Q: What does HSE06 give for Hg at the Cd position (HgCd) in CdMgSi2P4 (I-4) (site fraction 1/4)?
A: The computed largest gap near EF is 2.150 eV and the computed energy of the lowest unoccupied state relative to the highest occupied state is 2.150 eV.

Experiment gives MgGeP2 (sphalerite, F-43m) a band gap of 2.0 eV.
Task: estimate the r²SCAN+rVV10 result for MgGeP2 (I-42d).
Answer: computed largest gap near EF 1.645 eV and computed energy of the lowest unoccupied state relative to the highest occupied state 1.645 eV

Task: estimate the HISS result for Ga at the Al position (GaAl) (next to 1 As and 3 Sb) in Al4PAsSb2 (P3m1) (site fraction 1/36).
Answer: computed largest gap near EF 1.367 eV and computed energy of the lowest unoccupied state relative to the highest occupied state 1.367 eV

Q: What does TM give for F substituting for O (2-fold site) in NiZnGeO4 (Cmcm) (1 in 16) (remark: not the ground state; doubtful: the moment doesn't fit the electron count, so bands are partly filled on this k-mesh)?
A: The computed largest gap near EF is 0.714 eV and the computed energy of the lowest unoccupied state relative to the highest occupied state is 0.000 eV.